According to RPBE, ordered Ba₀.₅Sr₀.₅ZrO₃ (Fm3̄m) (remark: doubtful: it includes the strain energy of another functional's geometry) has an enthalpy of mixing ΔH_mix from the Pm3̄m end members BaZrO₃ and SrZrO₃ of 2.335 meV/atom.